DFT results

According to transition-state theory on r²SCAN+rVV10 (no better than guessing on published processes), the initial uptake of tetrakis(tert-butoxo)hafnium after the inhibitor aniline (100 Pa; a full layer wherever it stays) on uncovered Cu(111) vs. NH2/NH-terminated amorphous Si3N4 (4.3 and 4.3 per nm² respectively) (precursor partial pressure 10 Pa) (remark: this method missed its lab check on sticking probabilities; first steps on ideal surfaces, not a film's selectivity; one patch of a glass that a learned potential made; the limits are for a further step that takes 1 s or no time; the slab has a lower form; this approach missed its lab check on selectivity; uptake on Cu(111) is rough) has a lower bound on log10(r_uptake on Cu(111) / r_uptake on Si3N4) at 150 °C of -42.9, a lower bound on log10(r_uptake on Cu(111) / r_uptake on Si3N4) at 250 °C of -35.2, a lower bound on log10(r_uptake on Cu(111) / r_uptake on Si3N4) at 350 °C of -1.1, an upper estimate of log10 of the uptake rate on Cu(111) relative to Si3N4 at 150 °C of -31.6, an upper estimate of log10 of the uptake rate on Cu(111) relative to Si3N4 at 250 °C of -26.1 and an upper estimate of log10 of the uptake rate on Cu(111) relative to Si3N4 at 350 °C of 2.6.